When Ga<sub>4</sub>CO<sub>4</sub> (space group #82) (+1% strain applied along the [110] axis) is calculated with DFT-PBEsol, the V/N is 13.0 Å^3/atom.
We ran DFT-r2SCAN on ordered Cd<sub>0.5</sub>Zn<sub>0.5</sub>Te (space group #25) (+1% (001) biaxial strain) and found that its V/N is 32.0 Å^3/atom.